Computed values

compound & case & method & d(Rh–F) of the breaking bond [Å] & bond order (Mayer) of the Rh–F bond undergoing cleavage & d(H–O) of the breaking bond [Å] & bond order (Mayer) of the H–O bond undergoing cleavage & length of the developing rhodium–oxygen bond [Å] & Rh–O Mayer bond order (forming bond) \\
\hline
proton-transfer transition state of the gas-phase ligand exchange RhF$_{6}$ + CH$_{3}$CH(CH$_{3}$)OH → Rh(CH$_{3}$CH(CH$_{3}$)O)F$_{5}$ + HF & quartet path & ωB97X-D3(BJ) & 2.34 & 0.30 & 3.46 & 0.00 & 2.93 & 0.11 \\